Q: What does optB88-vdW give for the point defect Al_Sn in Sc4Au3Sn in R-3m, no. 166 (1/4 substitution) (remark: doubtful: it includes the strain energy of another functional's geometry)?
A: The substitution energy is -0.08 eV.

Q: What does r²SCAN give for the point defect C_B in Li2B2S5 in Cmcm, no. 63 (1/8 substitution)?
A: The substitution energy is 3.32 eV.

Q: What does DFT-LDA give for Cr substituting for Pt (next to 1 S, 2 Se and 3 Te) in Pt2S2SeTe in Cm (1 in 12) (remark: doubtful: it includes the strain energy of another functional's geometry)?
A: The substitution energy is 0.12 eV.

Q: What does r²SCAN+SOC give for the point defect Hg_Ga (next to 1 Ga and 3 Ir) in Sc3IrGa3 in C2/m, no. 12 (1/18 substitution) (remark: doubtful: it includes the strain energy of another functional's geometry)?
A: The substitution energy is 1.13 eV.

Task: estimate the HSE result for the point defect P_Si (site 1 of 2) in CsSiTe3 in Cc, no. 9 (1/8 substitution) (remark: doubtful: it includes the strain energy of another functional's geometry).
Answer: substitution energy 1.51 eV

Task: estimate the r²SCAN result for the point defect As_P in TaP in I4_1md, no. 109 (1/18 substitution).
Answer: substitution energy 0.86 eV

Task: estimate the OFR2 result for Mo substituting for Nb in Ba2LaNbO6 in R-3 (1 in 4) (remark: doubtful: it includes the strain energy of another functional's geometry).
Answer: substitution energy 3.11 eV

Q: What does SevenNet-l3i5+D3(BJ) (machine-learned potential) give for In substituting for Pb in Rb4PbBr6 in R-3c (1 in 4)?
A: The substitution energy is 0.32 eV.